Simulation summary

r2SCAN predicts that BaIr2O5 (Cmcm) has a mean atomic volume of 13.3 Å^3/atom.